DFT results

Nb4Mn4Ru4Al3Ga (No. 215)
functional: OFR2
remark: doubtful: it includes the strain energy of another functional's geometry
energy of mixing from NbMnRuGa and NbMnRuAl in the F-43m structure: -1.077 meV/atom